Formula & Symmetry & System & Method & Result \\
\hline
Mg$_2$GeSe$_4$ & I$\bar{4}$2m, #121 & - & DFT (LDA) & formation energy -0.8 eV per atom \\
Y$_2$Sc$_2$AlN$_5$ & R3m, #160 & - & DFT-r2SCAN & formation energy -1.8 eV per atom \\
CdHgZn2Te4 & Cm & -1% uniaxial strain along [100] & DFT-HSE06 & longest distance from Cd to its first shell of neighbours 2.834 Å; mean transverse strain 0.261 % \\
ScGaBi$_2$S$_6$ & Pm, #6 & - & DFT-r2SCAN & static dielectric constant 41 \\